crystal	symmetry	method	density of states within about 0.4 eV of the Fermi level [states/eV per atom]
PtAu2Hg	Cmm2	HSE06	0.256
MoZr3STe7	P3m1	r²SCAN+rVV10	0.431